Computed values

r2SCAN+rVV10 run on InAlN2 [P3m1], (01-11) surface (remark: may be polar) finished: surface energy = 2.1 J/m^2
r²SCAN run on Ba3V2O7 [I4/mmm], (001) surface finished: surface energy = 0.4 J/m^2
r²SCAN run on Ba4ZnSn11O16 [Pm], (10-1) surface finished: surface energy = 0.4 J/m^2
r²SCAN run on Ba8Sr7CdTi16O48 [I4mm], (100) slab finished: surface energy = 1.4 J/m^2
r2SCAN+rVV10 run on LiNbO3-type zinc tin trioxide, (11-20) slab finished: surface energy = 1.8 J/m^2
r²SCAN run on vanadium iron silicide VFe3Si2 [P-3m1], (11-20) slab finished: surface energy = 2.1 J/m^2
r²SCAN run on YNi2 intermetallic [Fd-3m], (111) slab, spin-restricted (remark: perhaps lowered by a distortion) finished: surface energy = 1.6 J/m^2
r²SCAN run on Mn16TiSi15O48 [P1], (10-1) surface finished: surface energy = 0.8 J/m^2
GGA-PBEsol run on Ac3P2S [Immm], (103) slab finished: surface energy = 0.7 J/m^2
r2SCAN+rVV10 run on Zn3TeSe2 [P3m1], (11-21) slab finished: surface energy = 0.6 J/m^2
r2SCAN+rVV10 run on magnesium zinc arsenide Mg2ZnAs2 [P3m1], (10-11) slab finished: surface energy = 0.7 J/m^2
r²SCAN run on terbium nickel silicide TbNi4Si [Cmmm], (100) slab, spin-restricted finished: surface energy = 2.1 J/m^2
r2SCAN+rVV10 run on Ga2TeS2 [I41md], (103) surface finished: surface energy = 0.7 J/m^2
r²SCAN run on Sr5P8 [C2/m], (10-1) surface finished: surface energy = 0.6 J/m^2
r²SCAN run on sodium zinc fluoride Na2ZnF4 [Pbam], (111) slab finished: surface energy = 0.5 J/m^2
r2SCAN+rVV10 run on SiAs4S8 [F-43m], (320) slab finished: surface energy = 0.3 J/m^2
r²SCAN run on strontium gallium oxide Sr3Ga2O6 [P2_1], (110) slab finished: surface energy = 0.8 J/m^2
r²SCAN run on yttrium lead oxide Y2PbO [I-42d], (112) slab finished: surface energy = 0.7 J/m^2
r2SCAN+rVV10 run on ordered Mg0.5Cd0.5Te0.25Se0.75 [C2], (11-1) slab finished: surface energy = 0.5 J/m^2
GGA-PBEsol run on Sc2AsSe [R-3m], (10-14) slab finished: surface energy = 0.7 J/m^2
r²SCAN run on spinel CdAl2S4 [Fd-3m], (311) surface, another cut finished: surface energy = 0.8 J/m^2
r²SCAN run on sodalite-type C4A3, (100) slab finished: surface energy = 1.7 J/m^2
r2SCAN+rVV10 run on Ti2PbC MAX phase, (0001) slab finished: surface energy = 1.6 J/m^2
r2SCAN+rVV10 run on In31MoTe16Se32 [Cm], (20-1) surface finished: surface energy = 0.5 J/m^2
r²SCAN run on Fe8Co2Ga intermetallic [C2/m], (20-1) slab finished: surface energy = 2.3 J/m^2
r²SCAN run on Ga4GeS4 [Pa-3], (210) slab finished: surface energy = 0.7 J/m^2
r²SCAN run on vanadium aluminum carbide V5AlC2 [Immm], (015) slab finished: surface energy = 2.7 J/m^2
r²SCAN run on Sc3CuO [Cmcm], (131) surface finished: surface energy = 1.4 J/m^2
r2SCAN+rVV10 run on La4CoCu3 intermetallic [Pm], (001) slab finished: surface energy = 1.1 J/m^2
r²SCAN run on corundum (aluminium oxide), (11-23) slab finished: surface energy = 2.2 J/m^2; vs experimental value: Al2O3 (R-3c): mean surface energy 1 J/m² (from equilibrium with liquid nickel, sessile drop)
r²SCAN run on calcium copper zinc germanide CaCuZnGe2 [I-4m2], (104) slab finished: surface energy = 0.9 J/m^2
r²SCAN run on iron gallium silicide Fe5Ga2Si [C2/m], (10-2) slab finished: surface energy = 1.7 J/m^2